Calculated properties

Q: What does HSE06 hybrid DFT give for a scandium-for-magnesium substitution (Sc_Mg) in magnesium monoxide (in its lowest form at each charge) (remark: the supercell may bias an open shell's anisotropy; not checked against measurements)?
A: The lowest principal elastic dipole moment at charge 0 (positive sign: defect expands the lattice) is 4.8 eV, the median of the three elastic dipole tensor eigenvalues for the defect with charge 0 (positive when the crystal tends to expand) is 7.5 eV and the P1 in the 0 charge state (elastic dipole principal values ordered P1 ≥ P2 ≥ P3, positive for dilatation of the crystal) is 7.5 eV.

Q: What does harmonic transition-state theory on rev-vdW-DF2 give for the detachment of one carbon atom from a C4* star to form CCC* and C* on TaSi2(10-12) with Si termination (star-C4: three bare carbon atoms around a fourth) (remark: this method missed its lab check on barriers; the surface itself rearranges; a lower minimum than the products' lies just after the saddle)?
A: The log10 kb (s⁻¹ per site, unit coverages) at 300 °C is 7.3.

Task: estimate the PBEsol on HSE06 geometries result for the model's 6 O atoms bonded to one Hf and one Si in the amorphous SiO2 on the channel's lower face in a stack of HfO2/SiO2 (IL)/Si(001) (remark: atoms' shifts narrowly missed their lab check; one small model of the interface; includes this model's interface dipole).
Answer: mean initial-state O 1s chemical shift referenced to the average binding energy in the interior of the amorphous SiO2 on the upper channel surface -0.71 eV, min. ΔEB(O 1s) (initial state, relative to mean EB inside amorphous SiO2 on the channel top surface) -0.82 eV and highest O 1s binding energy shift neglecting final-state effects, measured from the average line inside the amorphous SiO2 atop the channel -0.54 eV

Q: What does binary-encounter-Bethe (BEB) theory on Hartree-Fock orbitals with an ωB97M-V threshold give for gaseous C2F3I (name: trifluoroiodoethylene) (remark: not checked against measurements)?
A: The total electron impact ionisation cross-section at 70 eV is 9.94 Å², the total electron impact ionisation cross-section at 100 eV is 10.0 Å², the total electron impact ionisation cross-section at 200 eV is 8.44 Å², the total electron impact ionisation cross-section at 500 eV is 5.24 Å² and the total electron impact ionisation cross-section at 1000 eV is 3.26 Å².

Task: estimate the HSE06 hybrid DFT result for wz-GaN:Mg,Si with 4.17% Mg and 4.17% Si as percentages of all cation sites (stress-free, one quasi-random Ga44Mg2Si2N48 cell, single domain) (remark: not checked against measurements).
Answer: e33 piezoelectric coefficient 0.80 C/m2, e31 piezoelectric coefficient -0.42 C/m2, e15 piezoelectric coefficient -0.30 C/m2 and effective piezoelectric stress coefficient e31,f of a clamped film -0.62 C/m2

Q: What does PBEsol on r²SCAN geometries give for W on Mo's site in Mo2N [I41/amd] (rich limits set by the pure elements or spontaneous vacancies, ignoring other compounds) (remark: not checked against measurements; the host's order may not be its lowest; the perfect host can distort, which makes this less sure; may not be converged with the cell's size)?
A: The W impurity formation energy in the Mo-rich limit, referenced to bulk W is -0.37 eV and the W impurity formation energy in the N-rich limit, referenced to bulk W is -0.67 eV.

Q: What does r²SCAN+rVV10 give for one Ar atom in porous OSG (SiCOH) with CH3/Si = 2/3 (Si27C18O45H54 cell) (at one cell's bottleneck, centred 2.52 Å from the nearest atom of the undisturbed glass, closest contact Ar to H 2.83 Å, at the transition state) (remark: the glass is a bond-switching model)?
A: The Bader topological charge of Ar is 0.00 e, the largest atomic displacement u_max (glass atoms only) is 0.32 Å and the glass deformation energy E_def is 0.02 eV.

Task: estimate the B3LYP-D4/C-PCM result for the second transition state in the aqueous cleavage of the Si-N bond of Si(NHSiH3)2F-NHSiH3 (a cluster model of silicon nitride) by H2O2 (keeping its O-O bond) (3 further explicit waters, etchant at 1 mol/L, associative path; at this point: H transfer).
Answer: Si–N(leaving group) distance 1.737 Å and magnitude of the imaginary vibrational frequency 278 cm⁻¹

Task: estimate the DFT (PBEsol) result for the band of the rock of SiH2 bonded to two Si (mixed with the rock of GeH2 bonded to two Si; one mode per cell) at the reacting site before the step H* + H* → H2(g) (with one atom from each of two neighbouring top atoms that aren't dimerised (SiH-H and GeH-H); each site atom also has an outer H) on H-capped (001) face of silicon with 2×1 periodicity (2.4 nm² cell) (remark: not checked against measurements; less sure, as it couples to atoms that were held).
Answer: infrared band strength per cell for out-of-plane polarisation 0.0 km/mol

Task: estimate the r2SCAN meta-GGA result for the hydrogen-vacancy pair (H_i–V_N) in gallium mononitride (net spin 0 μB at charge +2 and 1 μB at charge +1) (remark: one charge is never the lowest (negative U); one vibration describes it poorly; from an extrapolated curve; such barriers missed their lab check, and real ones can be far lower).
Answer: classical activation energy for electron capture at charge +2, from the CC diagram 0.10 eV, Marcus barrier height for electron trapping at the defect with charge +2 0.09 eV and hole capture barrier from Marcus theory (initial charge state +1) 0.12 eV

Task: estimate the RPBE result for H migration along the fcc Rh Σ11 (113)[1-10] symmetric tilt GB (remark: the same calculation in r2SCAN missed its lab check).
Answer: segregation energy from the energetically most favorable site in bulk rhodium (negative if exothermic) -0.14 eV

Q: What does r2SCAN meta-GGA give for BaPd [Cmcm] (r2SCAN structure, axes a < c < b)?
A: The ballistic-limit conductance per cross-sectional area, current crossing the (001) plane is 0.0974 ×10¹⁵ S/m², the ballistic-limit conductance per cross-sectional area, current crossing the (100) plane is 0.0603 ×10¹⁵ S/m², the ballistic-limit conductance per cross-sectional area, current crossing the (010) plane is 0.0640 ×10¹⁵ S/m², the ballistic-limit conductance per cross-sectional area, current crossing the (110) plane is 0.0615 ×10¹⁵ S/m², the ballistic-limit conductance per cross-sectional area, current crossing the (101) plane is 0.0871 ×10¹⁵ S/m² and the ballistic-limit conductance per cross-sectional area, current crossing the (011) plane is 0.0974 ×10¹⁵ S/m².